First-principles data

Within PET-OMAD-S (machine-learned potential), InAl3N3As in #6 is found to have a Debye temperature Θ_D from the average sound velocity of 464.5 K.

Lu10PN in #10 was studied in r²SCAN, where its Debye temperature Θ_D from the average sound velocity equals 196.2 K.

Within PBEsol, LiCdAlS3 in #8 is found to have a Debye temperature Θ_D from the average sound velocity of 297.1 K.

Mg2ScZn in #216 was studied in PBEsol, where its Debye temperature Θ_D from the average sound velocity equals 395.2 K.